DFT results

- arsenic dioxide (Pnma), ultrathin sheet, layer count 2: TASK valence band maximum below the vacuum level 9.17 eV
- Hf3Zr3C2P2 (Cm): PET-OMAD-S (machine-learned potential) K0 162 GPa
- BaAu₂GaAl (P4/nmm), (100)-oriented surface, t_film = 6.9 Å: DFT (PBEsol) work function φ 3.34 eV
- Sc₅As₂Se₂ (Cmce), Y_Sc (next to 4 As and 2 Se), 1-in-20 replacement: r2SCAN meta-GGA DOS within ~0.4 eV of EF 0.760 states/eV per atom
- Hf2GeSb (P63/mmc), neutral Ge-on-Hf antisite, 32-atom cell, from the pure elements: HSE06 hybrid DFT (remark: doubtful: it includes the strain energy of another functional's geometry) formation energy E_f 3.42 eV
- Au₄ZnHgGe₂S₈ (Pm): PBEsol+D3 (remark: doubtful: it includes the strain energy of another functional's geometry) E_form -0.19 eV/atom
- MnNi₃S₄ (P4̄3m), As_S, 1-in-16 replacement: r2SCAN+rVV10+SOC substitutional energy 1.10 eV
- Ag₃In (P6₃/mmc), Zn_In, 1-in-6 replacement: DFT (PBEsol) DOS within ~0.4 eV of EF 0.304 states/eV per atom
- TaRhNiCu (I4̄m2): DFT (PBEsol) second-order elastic constant C13 207.1 GPa, second-order elastic constant C33 346.4 GPa, second-order elastic constant C44 119.6 GPa, Voigt-Reuss-Hill Poisson ratio ν_VRH 0.334, longitudinal wave velocity of the polycrystalline aggregate 5.312 km s⁻¹, transverse elastic wave velocity in the polycrystal 2.654 km s⁻¹
- Ta₂NbAl₉ (I4/mmm): HSE06 hybrid DFT DOS within ~0.4 eV of EF 0.122 states/eV per atom
- C15 NbCo2 (Fd-3m), Sn substituting for Co, 1 in 16: r2SCAN meta-GGA lattice constant a 6.757 Å, average nearest-neighbor distance at the 6-coordinate dopant site 2.485 Å, ΔV_atom/V_atom 3.743 %
- Pb₇S₂Te₅ (P1̄): r2SCANh calculated largest gap near EF 1.248 eV, calculated E_LUMO − E_HOMO 1.248 eV
- Si3C2Ge (P2), Bi substituting for Ge, 1 in 4: DFT (PBEsol) DOS within ~0.4 eV of EF 0.099 states/eV per atom
- Ga₂AlBP₄ (P3m1), neutral P_Al, 32-atom simulation cell, with respect to the elemental phases: PET-OMat-S (machine-learned potential) formation energy E_f 2.48 eV
- Cd2Zn4S3Se3 (Pmm2), Te substituting for Se (site 2 of 3), 1 in 6: PBEsol+D3 (remark: doubtful: it includes the strain energy of another functional's geometry) substitutional energy 0.88 eV
- WCo₈ (I4/mmm): PBEsol+DMFT largest lasting magnetic moment of any d shell in the paramagnetic regime 0.558 μ_B, highest instantaneous on-site magnetic moment of the d electrons 1.563 μ_B, mass enhancement factor 1.926
- Zr₂AuAg (P4/mmm), neutral Cᵢ, 32-atom simulation cell, with respect to the elemental phases: HSE06 hybrid DFT (remark: doubtful: it includes the strain energy of another functional's geometry) formation energy E_f -0.75 eV
- V₇Al (Cmmm): HSE06 hybrid DFT DOS within ~0.4 eV of EF 0.859 states/eV per atom
- CaZrP₂ (R3m): DFT (PBEsol) K0 85 GPa
- SiSe2 (P21/c), Bi substituting for Se (site 2 of 4), 1 in 16: r2SCAN+D3(BJ) calculated largest gap near EF 0.768 eV, calculated E_LUMO − E_HOMO 0.765 eV; vs measured: undoped SiSe2 (phase not stated): band gap 2.4 eV
- La₂Ni₃AlGe₄ (C222), Si_Ge (site 1 of 3), 1-in-12 replacement: HSE06 hybrid DFT DOS within ~0.4 eV of EF 0.310 states/eV per atom
- Mg₅Ni (P6̄2m), Ca_Mg (next to 10 Mg and 2 Ni), 1-in-30 replacement: sX-LDA DOS within ~0.4 eV of EF 0.354 states/eV per atom
- MgY₂Al (P4/mmm), Sn_Al, 1-in-8 replacement: DFT-LDA DOS within ~0.4 eV of EF 0.708 states/eV per atom
- ScHfN2 (R-3m), (11-20) surface, 4.8 Å film: HSE06 hybrid DFT calculated VBM–CBM gap 0.00 eV
- Y₄P₂TeSe (C2/m): DFT (PBEsol) E_form -1.74 eV/atom
- PdNiAuIn₂ (P3m1), (112̄0)-oriented surface, t_film = 6.5 Å: HSE06 hybrid DFT calculated VBM–CBM gap 0.00 eV
- cadmium silicon phosphide (I4̄2d), Bi_Cd, 1-in-10 replacement: PET-OMat-S (machine-learned potential) substitutional energy 1.88 eV
- MgYHgTl (F4̄3m), (110)-oriented surface, t_film = 15.3 Å: DFT (PBEsol) work function φ 3.88 eV
- MgHg₂Se₃ (Cm): B3PW91 mean atomic volume 28.7 Å³ per atom
- TaCr₅ (Cmmm): PBEsol+DMFT largest lasting magnetic moment of any d shell in the paramagnetic regime 0.165 μ_B, highest instantaneous on-site magnetic moment of the d electrons 1.964 μ_B, mass enhancement factor 1.231
- Hf₅C₄N (I4/m), (001)-oriented surface, t_film = 6.9 Å: HSE06 hybrid DFT calculated VBM–CBM gap 0.00 eV
- In₂GaAs₂Sb (P3̄m1), (101̄0)-oriented surface, t_film = 6.8 Å: vdW-DF2 work function φ 4.20 eV